1. wurtzite GaN in P63mc, technetium-for-gallium substitution, charge +1, spin 1/2, about Cs symmetry, nucleus: Ga with 4 N at 1.93 to 1.97 Å, 3.26 Å from the atom with the most spin, mean of 2 alike: DFT-HSE06 (remark: the isotropic part lacks core polarization) ⁶⁹Ga isotropic hyperfine coupling 6.19 MHz, ⁶⁹Ga anisotropic hyperfine parameter b (A∥ = a + 2b) 1.21 MHz